First-principles data

Calculations on O3-NaScO2 with DD-r2SCANH yield an Eg^dir − Eg (DD-r2SCANH) of 0.74 eV.

Calculations on Sr3Si2As4 (C2/c) with DD-r2SCANH with spin-orbit coupling yield an Eg^dir − Eg (DD-r2SCANH) of 0.00 eV.

Calculations on AgAlSiTe4 (I-4) with DD-r2SCANH with spin-orbit coupling yield an Eg^dir − Eg (DD-r2SCANH) of 0.55 eV.

Calculations on SrAgP (P63/mmc) with DD-r2SCANH with spin-orbit coupling yield an Eg^dir − Eg (DD-r2SCANH) of 0.00 eV.

Calculations on Ba2TiOF6 (Cc) with DD-r2SCANH with spin-orbit coupling yield an Eg^dir − Eg (DD-r2SCANH) of 0.00 eV.

With DD-r2SCANH with spin-orbit coupling, we obtain for Cu3SbS3 (P212121) an Eg^dir − Eg (DD-r2SCANH) of 0.17 eV.

Calculations on MgBeSn2P4 (I-4) with DD-r2SCANH with spin-orbit coupling yield an Eg^dir − Eg (DD-r2SCANH) of 0.07 eV.

With DD-r2SCANH with spin-orbit coupling, we obtain for AgZnGaSe3 (C2221) an Eg^dir − Eg (DD-r2SCANH) of 0.00 eV.

With DD-r2SCANH with spin-orbit coupling, we obtain for Sr4SnN4 (P21/c) an Eg^dir − Eg (DD-r2SCANH) of 0.00 eV.

With DD-r2SCANH with spin-orbit coupling, we obtain for Na2Bi4O7 (P-1) an Eg^dir − Eg (DD-r2SCANH) of 0.11 eV.

With DD-r2SCANH with spin-orbit coupling, we obtain for Cu2CdSiTe2Se2 (Fmm2) an Eg^dir − Eg (DD-r2SCANH) of 0.00 eV.

With DD-r2SCANH with spin-orbit coupling, we obtain for Ba3MoO6 (Fm-3m) an Eg^dir − Eg (DD-r2SCANH) of 0.05 eV.